Within GLLB-SC, a sheet of CaH2O2 in P-3m1 (3 layers) is found to have an effective mass of electrons of 0.60 m₀.

MgSn3O4 in Pmm2 was studied in LDA, where its effective mass of electrons equals 0.39 m₀.

InGaSe2 in P-3m1 was studied in revPBE+D3(BJ), where its effective mass of electrons equals 0.09 m₀.

ScInGa3AlN6 in Cm was studied in PBEsol, where its effective mass of electrons equals 0.20 m₀.

Sc2TaNbO8 in I-4 was studied in r2SCAN, where its effective mass of electrons equals 2.44 m₀.

Pb2HfTiO6 in I4/m was studied in LDA+U, where its effective mass of electrons equals 0.27 m₀.

Within PBEsol, Bi4PO4Cl in C2/m (remark: doubtful: the gap is so narrow that the bands may be inverted) is found to have an effective mass of electrons of 0.15 m₀.

NaBi4O6I in P6/mmm was studied in r2SCAN, where its effective mass of electrons equals 0.35 m₀.

Ga4AlP5 in R3m was studied in AM05, where its effective mass of electrons equals 0.35 m₀.

YSc2AlO6 in R3 was studied in LDA, where its effective mass of electrons equals 1.61 m₀.

Within GLLB-SC, a sheet of WMoS2Se2 in Cm (1 layer) is found to have an effective mass of electrons of 0.49 m₀.

Within r2SCAN+rVV10, a sheet of SiSSe in P3m1 (3 layers) is found to have an effective mass of electrons of 0.26 m₀.

Within PBE, CuAlHfTiO6 in R3 (remark: doubtful) is found to have an effective mass of electrons of 4.28 m₀.

Within LDA, Sn4SeSO6 in R3m is found to have an effective mass of electrons of 0.28 m₀.

Mo3SSe4Te in Cm was studied in LDA (remark: doubtful), where its effective mass of electrons equals 0.56 m₀.

Within PBEsol, B3As2N in Cmc2_1 is found to have an effective mass of electrons of 0.36 m₀.

CdMg2ZnO4 in Pm was studied in PBEsol, where its effective mass of electrons equals 0.24 m₀.

Within LDA, Cs2PtCl5F in I4mm is found to have an effective mass of electrons of 0.75 m₀.

Sc2InN3 in Immm was studied in PBEsol, where its effective mass of electrons equals 0.40 m₀.

A freestanding sheet of HfSn2S5Se in Cm (1-layer slab) was studied in rev-vdW-DF2, where its effective mass of electrons equals 0.54 m₀.

Within PBE, Li4TaBiNb2O12 in C2 is found to have an effective mass of electrons of 0.65 m₀.

Within PBEsol, Li2Ga2TeSe3 in Fmm2 (remark: doubtful) is found to have an effective mass of electrons of 0.15 m₀.

Within LDA, HfSnGe2Si4O16 in C2 is found to have an effective mass of electrons of 0.81 m₀.

Within PBE+D3(BJ), MoCrO5S in Pm (remark: doubtful) is found to have an effective mass of electrons of 3.85 m₀.